Computed values

At the r2SCAN+rVV10 level, RbKSr2Bi2 (P4mm) shows a hole mass (in the ab plane) of 3.5 m_e and a hole mass (along c) of 5.8 m_e.
At the DFT (r2SCAN) level, Y6PSe5 (C2/m, #12) shows a shear modulus of 43.7 GPa, a Young's modulus of 111 GPa, a Poisson ratio of 0.27, a density of 5.57 g/cm³, a hydrostatic bulk modulus of 80.0 GPa and a universal anisotropy index of 1.4.